Calculated properties

formula & space group & system & functional & result \\
\hline
tetragonal MgRh5Zn4 & P4/mmm, #123 & - & GGA-PBEsol & ΔE_f -0.4 eV atom⁻¹ \\
SrAuAs & P-6m2 & (11-20) surface, 4.4 Å film & WC & ionisation energy 3.2 eV \\
Fe3Co4 & I4/mmm & (001) surface, 9.8 Å film & AM05 & DOS within ~0.2 eV of E_F 0.539 states/eV per atom; spin polarisation in the vicinity of the Fermi level -39.34 %; largest single-site spin moment (m_max) 2.645 Bohr magnetons \\
monoclinic Cd3Zn2S4Te & C2, #5 & In atom occupying a Cd lattice site (InCd) (site 1 of 3), 1/9 substitution & r2SCAN+D3(BJ) & theoretical largest energy gap near the Fermi level 0.682 eV; theoretical energy of the lowest unoccupied state relative to the highest occupied state 0.000 eV \\